At the r2SCAN+DMFT at 600 K level, murdochite-type Ni6MnO8 shows a magnetic-ion contribution to the states at the poorer edge of that gap of 16 %.